Crystal & Symmetry & Method & Interband contribution to ε$_{2}$ at 3 eV & Interband contribution to ε$_{2}$ at 5 eV \\
\hline
Pt8Al2Si & C2/m & r2SCAN & 14 & 6.9 \\